Calculated properties

## ordered MoS0.5Se1.5 (P-6m2, #187)
DFT-LDA results
atomic volume: 18.9 A^3/atom